Calculated properties

compound & space group & functional & calculated least direct gap [eV] & calculated band gap with spin-orbit coupling [eV] \\
\hline
orthorhombic Ca2HfO4 & Pbam & r²SCAN & 4.37 & 4.36 \\